## monoclinic CrBe₁₅O₁₆(001) surface in #8
r²SCAN results
surface energy: 1.23 J/m²

## Th2Cu2Sn in P4/mbm, (221) surface
r²SCAN results
surface energy: 1.26 J/m²

## monoclinic SnBa₁₅O₄F₂₄(241̄) surface in #8
r²SCAN results
surface energy: 0.35 J/m²

## hexagonal Al₃Ti₄Zr₆Sb₃(0001) surface in #189
r²SCAN results
surface energy: 1.51 J/m²